SrAg5 (P6/mmm) (r2SCAN structure) was studied in DFT-HSE06, where its mean Fermi velocity v_F equals 11.5 ×10⁵ m/s. Within LAK, CdGeLi2 (Fm-3m, No. 225) (r2SCAN structure) (remark: the lattice has imaginary phonons at 295 K in one or more functionals) is found to have a mean Fermi velocity v_F of 9.84 ×10⁵ m/s. breithauptite (nickel monoantimonide) (r2SCAN structure) was studied in r2SCAN+SOC, where its mean Fermi velocity v_F equals 8.24 ×10⁵ m/s. B2BeIr5Mg2 (P4/mbm, No. 127) (r2SCAN structure) was studied in LAK, where its mean Fermi velocity v_F equals 7.00 ×10⁵ m/s. Within DFT-HSE06, B2C2Y (P4/mbm, No. 127) (r2SCAN structure) is found to have a mean Fermi velocity v_F of 9.30 ×10⁵ m/s. Within DFT-PBEsol, rock-salt scandium monoarsenide (Fm-3m, No. 225) (r2SCAN structure) is found to have a mean Fermi velocity v_F of 7.21 ×10⁵ m/s. LaIr3B2 (P6/mmm) (r2SCAN structure) was studied in DFT-r2SCAN, where its mean Fermi velocity v_F equals 5.56 ×10⁵ m/s. Within r2SCAN+SOC, Ba2Bi (I4/mmm) (r2SCAN structure) (remark: without dispersion, so weakly bound layers or chains may lie too far apart) is found to have a mean Fermi velocity v_F of 3.54 ×10⁵ m/s. Rh5Si3 (Pbam, No. 55) (r2SCAN structure, axes c < a < b) was studied in r2SCAN+SOC, where its mean Fermi velocity v_F equals 2.89 ×10⁵ m/s. La5B2N6 (C2/m) (r2SCAN structure, axes b < c < a) was studied in DFT-HSE06, where its mean Fermi velocity v_F equals 6.06 ×10⁵ m/s. Nb4B3C2 (Cmcm) (r2SCAN structure, axes c < a < b) was studied in DFT-HSE06, where its mean Fermi velocity v_F equals 6.72 ×10⁵ m/s. Rh5Ga2As (Pbam) (r2SCAN structure, axes c < a < b) was studied in DFT-r2SCAN, where its mean Fermi velocity v_F equals 2.50 ×10⁵ m/s. Ir3Ge7-type trimolybdenum heptaantimonide (r2SCAN structure) was studied in DFT-HSE06, where its mean Fermi velocity v_F equals 3.12 ×10⁵ m/s. Pt9Sc5Si7 (P-6, No. 174) (r2SCAN structure) was studied in r2SCAN+SOC, where its mean Fermi velocity v_F equals 2.64 ×10⁵ m/s. Within DFT-PBEsol, YPtAs (P63/mmc) (r2SCAN structure) is found to have a mean Fermi velocity v_F of 5.58 ×10⁵ m/s. Ta6Zn7 (R-3m, No. 166) (r2SCAN structure) was studied in LAK, where its mean Fermi velocity v_F equals 3.62 ×10⁵ m/s. InPt2Y (P6_3/mmc, No. 194) (r2SCAN structure) was studied in DFT-r2SCAN, where its mean Fermi velocity v_F equals 6.24 ×10⁵ m/s. Within LAK, lutetium nickel borocarbide (I4/mmm, No. 139) (r2SCAN structure) is found to have a mean Fermi velocity v_F of 4.55 ×10⁵ m/s. LiPd (P-6m2, No. 187) (r2SCAN structure) was studied in r2SCAN+SOC, where its mean Fermi velocity v_F equals 9.46 ×10⁵ m/s. Within DFT-r2SCAN, BaHg (Pm-3m, No. 221) (r2SCAN structure) is found to have a mean Fermi velocity v_F of 7.33 ×10⁵ m/s. Within DFT-PBEsol, L21 AgAuZn2 (r2SCAN structure) is found to have a mean Fermi velocity v_F of 14.3 ×10⁵ m/s. Within DFT-HSE06, hcp caesium (r2SCAN structure) is found to have a mean Fermi velocity v_F of 6.68 ×10⁵ m/s. Within LAK, beta-Ni3Sb (Fm-3m) (r2SCAN structure) (remark: the lattice has imaginary phonons at 295 K in one or more functionals) is found to have a mean Fermi velocity v_F of 5.79 ×10⁵ m/s. Al2Si2Y (P-3m1, No. 164) (r2SCAN structure) was studied in DFT-PBEsol, where its mean Fermi velocity v_F equals 7.59 ×10⁵ m/s. covellite CuS (P63/mmc) (r2SCAN structure) was studied in DFT-HSE06, where its mean Fermi velocity v_F equals 6.29 ×10⁵ m/s. Within DFT-r2SCAN, AlPtY (Pnma, No. 62) (r2SCAN structure, axes b < a < c) is found to have a mean Fermi velocity v_F of 4.93 ×10⁵ m/s. TiRh3 (Pm-3m) (r2SCAN structure) was studied in LAK, where its mean Fermi velocity v_F equals 5.71 ×10⁵ m/s. CsCl-type CaTl (Pm-3m) (r2SCAN structure) was studied in DFT-r2SCAN, where its mean Fermi velocity v_F equals 10.7 ×10⁵ m/s. Within DFT-HSE06, PdH (Fm-3m) (r2SCAN structure) (remark: the lattice has imaginary phonons at 295 K in one or more functionals) is found to have a mean Fermi velocity v_F of 10.4 ×10⁵ m/s. Within DFT-HSE06, Cd2Lu (P6/mmm, No. 191) (r2SCAN structure) (remark: the lattice has imaginary phonons at 295 K in one or more functionals) is found to have a mean Fermi velocity v_F of 8.97 ×10⁵ m/s. Within DFT-r2SCAN, Ga3Pd5 (Pbam, No. 55) (r2SCAN structure, axes c < a < b) is found to have a mean Fermi velocity v_F of 4.97 ×10⁵ m/s. Within DFT-r2SCAN, WRh3 (P63/mmc) (r2SCAN structure) is found to have a mean Fermi velocity v_F of 4.25 ×10⁵ m/s.